Calculated properties

Ru(0001)-(1×1)-H with H in all fcc hollows, surface Ru atom (bonded to 9 Ru, and to F of the adsorbate; level with the adsorbate-free surface's top heavy atom) beside adsorbed atomic F, coverage 0.99 per nm² / r²SCAN ΔSCF on r²SCAN+rVV10 geometries (remark: its lab check passed, but had no case like this; at best metastable, as a reacted form is lower) / Ru 3d5/2 BE (vs. EF, one-point calibration to experiment) 280.27 eV / ΔBE(Ru 3d5/2) vs. the substrate peak 0.27 eV / ΔBE_initial(Ru 3d5/2) vs. substrate peak 0.38 eV / final-state (screening) contribution to the Ru 3d5/2 binding energy shift from the substrate line -0.11 eV